Calculated properties

| crystal | space group | theory | remark | maximum zone-center phonon frequency (no LO-TO splitting) [cm^-1] |
|---|---|---|---|---|
| L10 MnGa | P4/mmm | DFT (r2SCAN) | without LO-TO splitting | 228 |
| SrV2SiO8 | P-3 | DFT (r2SCAN) | has imaginary modes; without LO-TO splitting | 1020 |
| Bi2TeO6 | P21/c | DFT (r2SCAN) | without LO-TO splitting | 691 |
| YIrSi | Pnma | DFT (r2SCAN) | without LO-TO splitting | 360 |
| YAuGe | P63mc | DFT (r2SCAN) | without LO-TO splitting | 199 |
| ordered Cd0.125Zn0.875Se | F-43m | DFT (r2SCAN) | without LO-TO splitting | 214 |
| La2O2Te | I4/mmm | DFT (r2SCAN) | without LO-TO splitting | 416 |
| ZnSnAsP | R3m | DFT (r2SCAN) | without LO-TO splitting | 331 |
| post-perovskite calcium ruthenium trioxide | - | DFT (r2SCAN) | without LO-TO splitting | 728 |
| Ag2MgPdF6 | C2/m | DFT (r2SCAN) | has imaginary modes; without LO-TO splitting | 549 |
| lithium hexafluorobismuthate | R-3 | DFT (r2SCAN) | without LO-TO splitting | 562 |
| SrCrVO5 | C2/c | r2SCAN+U | without LO-TO splitting | 878 |